crystal; space group; system; method; remark; result
GaAs; F-43m; Te on As's site at the intrinsic stacking fault on (111), charge +1, relative to its site in the bulk on the polar fault's lower-energy side; r2SCAN (VASP); "not checked against measurements; uncertain by about 0.005 eV from the potential step across the fault"; "site energy (0.4 Å from the fault's middle towards the anion face, in hexagonal stacking) -0.046 eV; site energy (2.9 Å from the fault's middle towards the cation face, in hexagonal stacking) -0.032 eV; site energy (3.7 Å from the fault's middle towards the anion face, in cubic stacking) -0.012 eV; site energy (10.2 Å from the fault's middle towards the anion face, in cubic stacking) 0.002 eV"
gallium(III) phosphide; F-43m, No. 216; arsenic replacing gallium at the intrinsic stacking fault on the (111) plane, 0 charge state, referenced to the corresponding site in the bulk; PBEsol on rescaled r2SCAN geometries (VASP); not checked against measurements; "site energy (0.4 Å from the fault's middle towards the cation face, in hexagonal stacking) -0.195 eV; site energy (2.8 Å from the fault's middle towards the anion face, in hexagonal stacking) -0.039 eV"
aluminium phosphide; F-43m, No. 216; thallium replacing aluminum at the intrinsic stacking fault on the (111) plane, 0 charge state, referenced to the corresponding site in the bulk; r2SCAN (VASP); not checked against measurements; "site energy (0.4 Å from the fault's middle towards the cation face, in hexagonal stacking) -0.012 eV; site energy (2.8 Å from the fault's middle towards the anion face, in hexagonal stacking) -0.022 eV; site energy (3.6 Å from the fault's middle towards the cation face, in cubic stacking) 0.013 eV; site energy (5.9 Å from the fault's middle towards the anion face, in cubic stacking) 0.003 eV; site energy (9.9 Å from the fault's middle towards the cation face, in cubic stacking) 0.000 eV"
Ge; Fd-3m; Al on Ge's site at the intrinsic stacking fault on (111), charge -1, relative to its site in the bulk; r2SCAN (VASP); not checked against measurements; "site energy (0.4 Å from the fault's middle, in hexagonal stacking) 0.003 eV; site energy (2.9 Å from the fault's middle, in hexagonal stacking) -0.003 eV; site energy (3.7 Å from the fault's middle, in cubic stacking) 0.007 eV; site energy (10.3 Å from the fault's middle, in cubic stacking) -0.001 eV"
ruthenium metal; P63/mmc, No. 194; Cu solute atom at the (0001) surface, close-packed B step with a triangular microfacet, on unreconstructed stepped (01-19) with terraces averaging 10.5 Å wide between alternating A- and B-type steps, one Cu every 8.1 Å along the step, referenced to substitutional Cu on a mid-terrace top-layer Ru site; RPBE on rescaled PBEsol geometries; not checked against measurements; "site energy (in place of a step-edge Ru atom) -0.17 eV; site energy (in place of a top-layer Ru atom at the step's foot) 0.63 eV; site energy (attached to the step as an adatom, with the extra Ru atom at the bulk's energy) -0.05 eV; site energy (as an adatom on the terrace, with the extra Ru atom at the bulk's energy) 0.43 eV"
carborundum; P63mc, No. 186; H interstitial at a 1SSF(3,1) on (0001), 4H polytype, Zhdanov notation read toward the Si face, charge state +1, relative to its most stable bulk site on the lower-energy side of the polar fault; HSE06 on r2SCAN geometries (VASP); "not checked against measurements; a relaxation didn't converge; uncertain by about 0.005 eV from the potential step across the fault"; site energy (2.3 Å from the fault's middle towards the anion face, beside 1 C) 0.006 eV
elemental silicon; Fd-3m, No. 227; sodium interstitial at an intrinsic-type stacking fault with (111) fault plane, defect charge +1, most favorable bulk site taken as zero; HSE06 on r2SCAN geometries (VASP); not checked against measurements; site energy (1.6 Å from the fault's middle, beside 6 Si) -0.713 eV
elemental silver; Fm-3m, No. 225; beryllium replacing silver at the intrinsic stacking fault on the (111) plane, ΔE = E(site) − E(bulk site); RPBE on rescaled r2SCAN geometries (VASP); not checked against measurements; "site energy (1.2 Å from the fault's middle, in hexagonal stacking) -0.002 eV; site energy (3.6 Å from the fault's middle, in cubic stacking) 0.007 eV"